First-principles data

Hf<sub>3</sub>NbMn<sub>4</sub> intermetallic (space group Pmmm, no. 47) by r2SCAN → mean atomic volume 16.6 Å3/atom
Cs2PdI2Cl4 (space group I4/mmm, No. 139) by r2SCAN+rVV10 → Pugh ratio (K/G) 1.85, longitudinal speed of sound 2.79 km/s, shear wave velocity 1.56 km/s, Debye velocity 1.74 km/s, Θ<sub>D</sub> 163 K, minimum lattice thermal conductivity κ<sub>min</sub> 0.33 W m⁻¹ K⁻¹
δ-yttrium disilicate (space group Pnma, no. 62) by r2SCAN → m<sub>e</sub>* 0.49 m0
K2LaCeS4 (space group P2/m, No. 10) by r2SCAN+rVV10 → total magnetic moment per atom 0.12 μB/atom
YCrO<sub>4</sub>F (space group C2/m, no. 12) by r2SCAN → electron DOS effective mass 2.2 m0, effective DOS N<sub>c</sub> (T = 300 K) 8.1e+19 cm⁻³, energy separation between the two lowest conduction bands 0.13 eV, hole effective mass 7.8 m0, DOS effective mass m*<sub>DOS</sub> (holes) 12 m0, N<sub>V</sub> (300 K) 1.1e+21 cm⁻³
La<sub>2</sub>PdGe (lanthanum palladium germanide) (space group P2<sub>1</sub>/m, no. 11) by r2SCAN → minimum palladium–germanium bond distance d<sub>min</sub> 2.88 Å, minimum lanthanum–palladium bond distance d<sub>min</sub> 3.08 Å
Ba<sub>4</sub>InNb<sub>3</sub>O<sub>12</sub> (barium indium niobium oxide) (space group Im-3m, no. 229) by r2SCAN → real permittivity ε′ at 633 nm 2.9, absorptive part ε<sub>2</sub> of the complex permittivity for 633 nm light 0.13
CsTmS<sub>2</sub> (cesium thulium sulfide) (space group P6<sub>3</sub>/mmc, no. 194) by r2SCAN+rVV10 → mean atoms-in-molecules (AIM) charge on Cs 0.78 e, mean atoms-in-molecules (AIM) charge on Tm 1.99 e, mean atoms-in-molecules (AIM) charge on S -1.38 e
BaAg<sub>4</sub>Br<sub>6</sub> (barium silver bromide) (space group I-42m, no. 121) by r2SCAN+rVV10 → mean atomic volume 30.1 Å3/atom
TaNiS<sub>5</sub> (tantalum nickel sulfide) (space group Cmcm, no. 63) by r2SCAN+rVV10 → intraband plasma frequency 2.88 eV, rms Fermi velocity ⟨v_F²⟩^(1/2) 5.35 ×10⁵ m/s, ρ·λ 32.9 ×10⁻¹⁶ Ω m², smallest intraband plasma frequency 0.82 eV, ω<sub>p</sub>,max 4.07 eV, resistivity × MFP along the best axis 17.8 ×10⁻¹⁶ Ω m²
Pd<sub>2</sub>CuAl intermetallic (space group P4/mmm, no. 123) by r2SCAN → minimum palladium–aluminum bond distance d<sub>min</sub> 2.63 Å, minimum palladium–copper bond distance d<sub>min</sub> 2.63 Å
K2NiF4-type Sr<sub>2</sub>FeO<sub>4</sub> by r2SCAN+U → bulk modulus B<sub>0</sub> 126 GPa
Tl<sub>3</sub>Tm<sub>2</sub>ScTe<sub>6</sub> (thallium thulium scandium telluride) (space group C2/m, no. 12) by r2SCAN+rVV10 → minimum scandium–tellurium bond distance d<sub>min</sub> 2.96 Å, minimum thulium–tellurium bond distance d<sub>min</sub> 3.03 Å, minimum thallium–tellurium bond distance d<sub>min</sub> 3.41 Å
CoMn<sub>3</sub>N<sub>4</sub> (cobalt manganese nitride) (space group I-42m, no. 121) by r2SCAN → real permittivity ε′ at 633 nm 2.9, absorptive part ε<sub>2</sub> of the complex permittivity for 633 nm light 13
TaMn<sub>4</sub>Zn intermetallic (space group F-43m, no. 216) by r2SCAN → interband ε<sub>2</sub> at 0.5 eV 79, interband ε<sub>2</sub> at 0.75 eV 56, interband ε<sub>2</sub> at 1 eV 53, interband ε<sub>2</sub> at 1.25 eV 54, interband ε<sub>2</sub> at 1.5 eV 43, interband ε<sub>2</sub> at 2 eV 33
Ti<sub>6</sub>PtBi<sub>2</sub> intermetallic (space group P-62m, no. 189) by r2SCAN → mean atomic volume 19.1 Å3/atom
CaScAu<sub>4</sub>Al<sub>2</sub> intermetallic (space group R-3m, no. 166) by r2SCAN → N(E<sub>F</sub>) with SOC 0.36 per eV per atom
Ga<sub>2</sub>PoS<sub>4</sub> (space group I4/m, no. 87) by r2SCAN → mean atomic volume 24.9 Å3/atom
Na<sub>2</sub>SmYTe<sub>4</sub> (sodium samarium yttrium telluride) (space group P2/m, no. 10) by r2SCAN+rVV10 → splitting of the top two valence bands 0.00 eV
Sc<sub>3</sub>GaO<sub>6</sub> (scandium gallium oxide) (space group Cmc2<sub>1</sub>, no. 36) by r2SCAN → electron effective mass along c 2.5 m0, electron effective mass along a 4.7 m0, electron m* (∥ b) 7.5 m0
La<sub>2</sub>OsAgC (lanthanum osmium silver carbide) (space group P4/mmm, no. 123) by r2SCAN → mean Bader basin volume V<sub>Bader</sub> of La 22.3 Å^3, mean Bader basin volume V<sub>Bader</sub> of Os 26.6 Å^3, mean Bader basin volume V<sub>Bader</sub> of Ag 28.8 Å^3, mean Bader basin volume V<sub>Bader</sub> of C 12.3 Å^3
Ag<sub>4</sub>Zn<sub>4</sub>Al intermetallic (space group I4/mmm, no. 139) by r2SCAN → Zn–Zn nearest-neighbor distance 2.70 Å, minimum silver–aluminum bond distance d<sub>min</sub> 2.74 Å
Cu<sub>2</sub>GeO<sub>3</sub> (space group Cc, no. 9) by r2SCAN → bulk modulus B<sub>0</sub> 81 GPa
La<sub>3</sub>AgSnSe<sub>7</sub> (lanthanum silver tin selenide) (space group P6<sub>3</sub>, no. 173) by r2SCAN+rVV10 → Sn-site V<sub>zz</sub> -2.91 ×10²¹ V/m², η of the EFG at Sn 0.00